First-principles data

According to r2SCAN, the (110) face of Fe$_4$Ni$_5$Zn (space group Pmmm) (slab: large) has a ΔE_OH* (r2SCAN) of -1.01 eV. At the r2SCAN level, the (001) face of Ta$_3$GaSi (space group Cmmm) (slab: large) shows a ΔE_OH* (r2SCAN) of -2.281 eV. At the r2SCAN level, the (11-20) surface of Cu3O2 (space group R-3m) shows a ΔE_OH* (r2SCAN) of 0.88 eV, a ΔE_OOH* (r2SCAN) of 4.22 eV and a ΔE$_{ad}$(OH) − ΔE$_{ad}$(OOH) from DFT with r²SCAN of -3.342 eV. At the r2SCAN level, the (11$\bar{3}$) face of SrAg$_2$In$_3$ (space group C2/m) shows a ΔE_OH* (r2SCAN) of -0.87 eV, a ΔE_OOH* (r2SCAN) of 2.47 eV and a ΔE$_{ad}$(OH) − ΔE$_{ad}$(OOH) from DFT with r²SCAN of -3.337 eV. According to r2SCAN, MgRuB (space group Fddd) (remark: −2.51 eV on another face) has a ΔE_OH* (r2SCAN) of -1.82 eV. According to r2SCAN, the (0001) face of PdPtTe$_3$ (space group R$\bar{3}$m) has a ΔE_OH* (r2SCAN) of 1.23 eV, a ΔE_OOH* (r2SCAN) of 4.63 eV and a ΔE$_{ad}$(OH) − ΔE$_{ad}$(OOH) from DFT with r²SCAN of -3.398 eV. According to r2SCAN, the (100) face of θ-copper dialuminide (slab: large) has a ΔE_OH* (r2SCAN) of -1.55 eV, a ΔE_OOH* (r2SCAN) of 2.59 eV and a ΔE$_{ad}$(OH) − ΔE$_{ad}$(OOH) from DFT with r²SCAN of -4.142 eV. According to r2SCAN, the (010) face of Sc$_2$Cu$_3$ (space group Cmcm) has a ΔE_OH* (r2SCAN) of -2.44 eV, a meta-GGA (r2SCAN) adsorption energy for *Cl of -2.81 eV and a r²SCAN adsorption energy difference ΔE_Cl − ΔE_OH of -0.363 eV. At the r2SCAN level, the (102) face of Ca$_2$PdAg (space group P4/mmm) shows a ΔE_OH* (r2SCAN) of -1.93 eV, a ΔE_OOH* (r2SCAN) of 1.37 eV and a ΔE$_{ad}$(OH) − ΔE$_{ad}$(OOH) from DFT with r²SCAN of -3.299 eV. According to r2SCAN, the (001) face of cobalt tellurite (space group Pnma) has a ΔE_OH* (r2SCAN) of 0.68 eV, a ΔE_OOH* (r2SCAN) of 3.82 eV and a ΔE$_{ad}$(OH) − ΔE$_{ad}$(OOH) from DFT with r²SCAN of -3.149 eV. According to r2SCAN, Hf$_4$TaRu$_5$ (space group P4/mmm) (slab: large) has a ΔE_OH* (r2SCAN) of -2.201 eV. At the r2SCAN level, the (0001) face of platinum monoboride (space group R$\bar{3}$m) (slab: large) shows a ΔE_OH* (r2SCAN) of -0.49 eV.